{"formula": "InAgAu4", "sg": "C2/m", "case": "ε_[001] = +1.6%, uniaxial", "xc": "HSE06", "DOS within ~0.2 eV of EF [states/eV per atom]": 0.271, "total energy per atom referenced to zero strain [meV per atom]": 1.239, "uniaxial stress (tension positive) [GPa]": 1.253}
{"formula": "Al3Rh2Ru", "sg": "P4/mmm", "case": "at the lattice parameters of RuCo2Al3", "xc": "r2SCAN", "intrinsic resistivity at 300 K [μΩ cm]": 4}
{"formula": "InP", "sg": "P42/mnm", "xc": "r2SCANh", "computed band gap [eV]": 1.7, "observed": "InP (phase not stated): band gap 1.34 eV (direct, optical)"}
{"formula": "Al5In2As6Sb", "sg": "R3m", "case": "-2.25% biaxial strain parallel to (0001)", "xc": "MACE-MPA-0+D3(BJ) (machine-learned potential)", "volume per atom [A^3/atom]": 24}
{"formula": "AgAlP2Se5S", "sg": "P1", "xc": "rVV10", "computed minimum direct energy gap [eV]": 1.132}
{"formula": "SrAg2I4", "sg": "C2/m", "xc": "r2SCAN", "computed band gap [eV]": 3.0}
{"formula": "GaInAg2O4", "sg": "P-6m2", "xc": "r2SCAN+D3(BJ)", "volume per atom [A^3/atom]": 13}
{"formula": "NiLaAs", "sg": "P63/mmc", "xc": "PET-OMat-S (machine-learned potential)", "remark": "without LO-TO splitting", "maximum zone-center phonon frequency (no LO-TO splitting) [cm^-1]": 220}
{"formula": "SrAcAlO4", "sg": "I4mm", "xc": "HLE16", "direction-averaged optical dielectric constant": 3.643, "directionally averaged long-wavelength refractive index": 1.909, "Δn (ne − no)": -0.001}
{"formula": "GaAl5", "sg": "Cmmm", "xc": "SG4", "DOS within ~0.2 eV of EF [states/eV per atom]": 0.414}
{"formula": "double perovskite NbScBa2O6", "xc": "CHGNet 0.3.0 (machine-learned potential)", "volume per atom [A^3/atom]": 14}
{"formula": "NbAlBa2O6", "sg": "Fm-3m", "xc": "M06-SX", "computed minimum direct energy gap [eV]": 5.074}